monoclinic ordered Ge$_{0.5}$Si$_{0.5}$O$_{2}$ in C2, -0.8% (001) biaxial strain by PBE → energy relative to the unstrained structure 0.442 meV/atom, mean in-plane stress σ$_{∥}$ (positive = tensile) -0.555 GPa